{"compound": "SrNiS₂O", "space_group": "Cmcm, no. 63", "method": "DFT-LDA", "density of states within about 0.4 eV of the Fermi level [states/eV per atom]": 0.605}
{"compound": "A15 Cr3Rh", "space_group": "Pm-3n", "system": "Hf substituting for Rh, 12.5% Hf", "method": "r2SCAN meta-GGA", "remark": "doubtful: the cell isn't fully relaxed", "density of states within about 0.4 eV of the Fermi level [states/eV per atom]": 0.902, "spin polarisation near the Fermi level [%]": -8.68, "net spin moment of the cell [μB]": 1.688, "largest spin moment on one atom [μB]": 2.271}